Computed values

r²SCAN+rVV10 gives In on free-standing pristine 1L h-BN under +6% biaxial strain (tensile) (remark: this method missed its lab check) a binding strength at the deepest site, measured from the isolated atom (positive if bound) of 0.38 eV, a penetration transition-state energy vs. free atom of 6.01 eV, a most favourable site energy per In atom relative to bulk In of 2.26 eV and an E_f of the penetration transition state (μ_In = bulk In) of 8.65 eV.